Calculated properties

## Rh + Te system (two neutral atoms in free space), lowest electronic state found, classical scattering by the repulsive part of the potential, by centre-of-mass energy
scalar-relativistic ωB97M-V results
remark: not checked against measurements
diffusion cross section at 100 eV: 5.33 Å²
diffusion cross section at 300 eV: 3.50 Å²
diffusion cross section at 1000 eV: 1.96 Å²
diffusion cross section at 3000 eV: 1.07 Å²

## an isolated pair of neutral Al and Ca atoms, lowest electronic state found, classical scattering by the repulsive part of the potential, by centre-of-mass energy
scalar-relativistic CCSD(T) results
remark: not checked against measurements
diffusion cross section at 100 eV: 3.37 Å²
diffusion cross section at 300 eV: 1.75 Å²
diffusion cross section at 1000 eV: 0.757 Å²

## an isolated pair of neutral Mo and Ag atoms, lowest electronic state found, classical scattering by the repulsive part of the potential, by centre-of-mass energy
scalar-relativistic CCSD(T) results
remark: not checked against measurements; less sure, as one determinant describes the pair poorly
diffusion cross section at 100 eV: 4.87 Å²
diffusion cross section at 300 eV: 3.12 Å²
diffusion cross section at 1000 eV: 1.81 Å²
diffusion cross section at 3000 eV: 0.983 Å²

## an isolated pair of neutral Ti and Co atoms, lowest electronic state found, classical scattering by the repulsive part of the potential, by centre-of-mass energy
scalar-relativistic r2SCAN results
remark: not checked against measurements
diffusion cross section at 100 eV: 2.84 Å²
diffusion cross section at 300 eV: 1.79 Å²
diffusion cross section at 1000 eV: 0.995 Å²
diffusion cross section at 3000 eV: 0.509 Å²

## O + Ba system (two neutral atoms in free space), lowest electronic state found, classical scattering by the repulsive part of the potential, by centre-of-mass energy
scalar-relativistic Hartree-Fock results
remark: not checked against measurements
diffusion cross section at 100 eV: 3.17 Å²
diffusion cross section at 300 eV: 1.96 Å²
diffusion cross section at 1000 eV: 0.944 Å²
diffusion cross section at 3000 eV: 0.432 Å²

## an isolated pair of neutral Ru and Te atoms, lowest electronic state found, classical scattering by the repulsive part of the potential, by centre-of-mass energy
scalar-relativistic MP2 results
remark: not checked against measurements; far from CCSD(T), as second order isn't enough
diffusion cross section at 100 eV: 5.34 Å²

## an isolated pair of neutral Zn and In atoms, lowest electronic state found, classical scattering by the repulsive part of the potential, by centre-of-mass energy
scalar-relativistic LDA results
remark: not checked against measurements
diffusion cross section at 100 eV: 4.40 Å²
diffusion cross section at 300 eV: 2.83 Å²
diffusion cross section at 1000 eV: 1.53 Å²
diffusion cross section at 3000 eV: 0.814 Å²

## Ti + Xe system (two neutral atoms in free space), lowest electronic state found, classical scattering by the repulsive part of the potential, by centre-of-mass energy
scalar-relativistic LDA results
remark: not checked against measurements
diffusion cross section at 100 eV: 4.88 Å²
diffusion cross section at 300 eV: 2.93 Å²
diffusion cross section at 1000 eV: 1.49 Å²
diffusion cross section at 3000 eV: 0.759 Å²

## an isolated pair of neutral Ge and Sn atoms, lowest electronic state found, classical scattering by the repulsive part of the potential, by centre-of-mass energy
scalar-relativistic LDA results
remark: not checked against measurements
diffusion cross section at 100 eV: 4.44 Å²
diffusion cross section at 300 eV: 2.89 Å²
diffusion cross section at 1000 eV: 1.63 Å²
diffusion cross section at 3000 eV: 0.854 Å²

## F + In system (two neutral atoms in free space), lowest electronic state found, classical scattering by the repulsive part of the potential, by centre-of-mass energy
scalar-relativistic Hartree-Fock results
remark: not checked against measurements
diffusion cross section at 100 eV: 3.25 Å²
diffusion cross section at 300 eV: 1.89 Å²
diffusion cross section at 1000 eV: 0.936 Å²
diffusion cross section at 3000 eV: 0.433 Å²

## V + Tl system (two neutral atoms in free space), lowest electronic state found, classical scattering by the repulsive part of the potential, by centre-of-mass energy
scalar-relativistic PBE0 results
remark: not checked against measurements
diffusion cross section at 100 eV: 4.81 Å²
diffusion cross section at 300 eV: 2.94 Å²
diffusion cross section at 1000 eV: 1.62 Å²
diffusion cross section at 3000 eV: 0.873 Å²

## Pd + Au system (two neutral atoms in free space), lowest electronic state found, classical scattering by the repulsive part of the potential, by centre-of-mass energy
scalar-relativistic LDA results
remark: not checked against measurements
diffusion cross section at 100 eV: 5.39 Å²
diffusion cross section at 300 eV: 3.55 Å²
diffusion cross section at 1000 eV: 2.07 Å²
diffusion cross section at 3000 eV: 1.18 Å²

## Sr + Tc system (two neutral atoms in free space), lowest electronic state found, classical scattering by the repulsive part of the potential, by centre-of-mass energy
scalar-relativistic PBE0 results
remark: not checked against measurements
diffusion cross section at 100 eV: 4.66 Å²
diffusion cross section at 300 eV: 3.03 Å²
diffusion cross section at 1000 eV: 1.69 Å²
diffusion cross section at 3000 eV: 0.876 Å²

## He + In system (two neutral atoms in free space), lowest electronic state found, classical scattering by the repulsive part of the potential, by centre-of-mass energy
scalar-relativistic MP2 results
remark: not checked against measurements
diffusion cross section at 100 eV: 1.74 Å²
diffusion cross section at 300 eV: 0.852 Å²
diffusion cross section at 1000 eV: 0.352 Å²
diffusion cross section at 3000 eV: 0.129 Å²

## O + Sr system (two neutral atoms in free space), lowest electronic state found, classical scattering by the repulsive part of the potential, by centre-of-mass energy
scalar-relativistic ωB97M-V results
remark: not checked against measurements
diffusion cross section at 100 eV: 2.62 Å²
diffusion cross section at 300 eV: 1.60 Å²
diffusion cross section at 1000 eV: 0.770 Å²
diffusion cross section at 3000 eV: 0.342 Å²

## As + Sn system (two neutral atoms in free space), lowest electronic state found, classical scattering by the repulsive part of the potential, by centre-of-mass energy
scalar-relativistic PBE0 results
remark: not checked against measurements
diffusion cross section at 100 eV: 4.64 Å²
diffusion cross section at 300 eV: 2.98 Å²
diffusion cross section at 1000 eV: 1.68 Å²
diffusion cross section at 3000 eV: 0.874 Å²